{"formula": "methylated amorphous SiO2 (a model of SiOCH), with 2.8 Si-CH3 and 1.4 OH per nm², carrying the product of O-H* + Mo(MeCp)(CO)2(NO) → O-Mo(CO)2(NO)* + MeCpH", "case": "reaction Mo(CO)2(NO)* + H2 → Mo(CO)(NO)(H2)* + CO, 1.45 nm² cell, gas at 10 Pa", "xc": "transition-state theory on ωB97M-V//r2SCAN+rVV10", "remark": "not checked against measurements; a lower path may exist; one patch of a glass that a learned potential made; the slab may have a lower form", "k_B T² d ln k/dT for the reaction from the adsorbed state at 250 °C [eV]": 1.52, "log k (base 10, k in s⁻¹) for the surface reaction from the adsorbed state at 250 °C": -1.7, "log10(k_rev/s⁻¹) at 250 °C": 5.4, "log10 of the reaction probability at 250 °C": -16.5}
{"formula": "bare TiN(100)", "case": "reaction Mo(cht)(CO)3 → C10H7MoO3* + H* (by C-H scission, on the surface's metal atoms; Mo(cht)(CO)3 = tricarbonyl(cycloheptatriene)molybdenum) at a full inhibitor layer of trimethoxy(propyl)silane (bound by Si(nPr)(OMe)3 → SiC5H13O2* + CH3O*; 1.7 per nm²), 1.78 nm² cell", "xc": "r2SCAN+rVV10", "remark": "not checked against measurements", "reaction energy with the products still adsorbed, referenced to the separated reactants [eV]": 0.62}
{"formula": "a-HfO2 (6.7 OH/nm²)", "case": "reaction C3H3N2* + H* → imidazole at a full inhibitor layer of imidazole (bound by imidazole + OH* → C3H3N2* + H2O; 3.3 per nm²), 1.19 nm² cell", "xc": "r2SCAN+rVV10", "remark": "one patch of a glass that a learned potential made", "d_TS(H–N) of the bond formed in the reaction [Å]": 1.21, "d_TS(O–H) of the bond cleaved in the reaction [Å]": 1.27, "lower limit on the imaginary-mode wavenumber at the TS [cm⁻¹]": 628}
{"formula": "bare W(110)", "case": "reaction Mo(CO)6 → Mo(CO)6* (between the inhibitors) at a full inhibitor layer of (dimethylamino)dimethyl(octyl)silane (bound by SiMe2(nOct)(NMe2) → SiC11H26N* + CH3*; 1.3 per nm²), 1.48 nm² cell, gas at 10 Pa", "xc": "transition-state theory on rev-vdW-DF2//r2SCAN+rVV10", "remark": "not checked against measurements; from a constrained structure, not a true saddle; the inhibitors move aside, over an unknown barrier; the top may be a constrained point on the way into the layer; with estimated vibrations", "log10(net TOF / s⁻¹) at 150 °C, without competing reactions": -3.0, "log10(net TOF / s⁻¹) at 250 °C, without competing reactions": -2.5, "log10(net TOF / s⁻¹) at 350 °C, without competing reactions": -2.2}
{"formula": "bare Ru(0001)", "case": "reaction Ru(acac)3 → C15H20O6Ru* + H* (by C-H scission; Ru(acac)3 = tris(acetylacetonato)ruthenium) at a full inhibitor layer of butanethiol (bound by BuSH → C4H9S* + ½ H2; 5.7 per nm²), less one molecule per cell,, 1.57 nm² cell, gas at 10 Pa", "xc": "transition-state theory on rev-vdW-DF2//r2SCAN+rVV10", "remark": "not checked against measurements; a product has no bond to the surface, and might desorb; with estimated vibrations", "log10(k_rev/s⁻¹) at 250 °C": 3.0}
{"formula": "Cu(100) with 0.5 ML Cl in fourfold hollows, c(2×2)", "case": "Mo(CO)6 adsorbed, 1.01 nm² cell", "xc": "optB88-vdW//r2SCAN+rVV10", "remark": "not checked against measurements", "adsorption energy for molecular (undissociated) adsorption, negative if favorable [eV]": -0.49}